Computed values

Within r²SCAN, Ca$_{2}$YMgO in P4/mmm is found to have an absolute value of eQV_zz/h at the oxygen nucleus of 1.32 MHz and a highest O NQR frequency of 0.397 MHz.
HfZrMoPt in P4mm was studied in r²SCAN, where its absolute value of eQV_zz/h at the zirconium nucleus equals 12.1 MHz, its highest Zr NQR frequency equals 3.63 MHz, its principal EFG component V$_{zz}$ at the Mo site equals 7.97 ×10²¹ V/m², its molybdenum electric field gradient (EFG) asymmetry parameter equals 0.00, its absolute value of eQV_zz/h at the molybdenum nucleus equals 4.24 MHz and its highest Mo NQR frequency equals 1.27 MHz.
SrTiIr$_{2}$Al in I$\bar{4}$m2 was studied in r²SCAN, where its absolute value of eQV_zz/h at the titanium nucleus equals 15.1 MHz, its highest Ti NQR frequency equals 3.23 MHz, its principal EFG component V$_{zz}$ at the Al site equals 0.66 ×10²¹ V/m², its aluminum electric field gradient (EFG) asymmetry parameter equals 0.00, its absolute value of eQV_zz/h at the aluminum nucleus equals 2.33 MHz and its highest Al NQR frequency equals 0.699 MHz.
CsCaCrCl$_{6}$ in P312 was studied in r2SCAN+U+rVV10, where its absolute value of eQV_zz/h at the calcium nucleus equals 1.40 MHz, its highest Ca NQR frequency equals 0.300 MHz, its principal EFG component V$_{zz}$ at the Cr site equals -0.144 ×10²¹ V/m², its chromium electric field gradient (EFG) asymmetry parameter equals 0.00, its absolute value of eQV_zz/h at the chromium nucleus equals 0.523 MHz and its highest Cr NQR frequency equals 0.262 MHz.
C$_{10}$H$_{10}$ClNO$_{3}$ in P2$_{1}$ was studied in r2SCAN+rVV10, where its absolute value of eQV_zz/h at the chlorine nucleus equals 69.4 MHz and its highest Cl NQR frequency equals 34.8 MHz.
Within r²SCAN, TaVP$_{4}$ in Cm is found to have an absolute value of eQV_zz/h at the vanadium nucleus of 4.10 MHz and a highest V NQR frequency of 0.805 MHz.
Within r²SCAN, Ba$_{2}$In$_{2}$Sn$_{3}$ in C2/m is found to have an absolute value of eQV_zz/h at the indium nucleus of 123 MHz and a highest In NQR frequency of 20.3 MHz.
Within r²SCAN, ScGaSn$_{2}$ in P4/mmm is found to have an absolute value of eQV_zz/h at the gallium nucleus of 23.6 MHz, a highest Ga NQR frequency of 11.8 MHz, a principal EFG component V$_{zz}$ at the Sn site of 12.7 ×10²¹ V/m² and a tin electric field gradient (EFG) asymmetry parameter of 0.44.